DFT results

ScZrMn₃Co (Amm2) / PBEsol+DMFT at 600 K with a fixed double counting, paramagnetic / energy gap from paramagnetic DMFT 0.0 eV / mass enhancement m*/m from DFT+DMFT 3.03 / linear specific-heat coefficient γ (DMFT, per f.u.) 82.6 mJ/(mol K²) / instantaneous local moment (DFT+DMFT) 2.71 μ_B / long-time local moment from DMFT 1.87 μ_B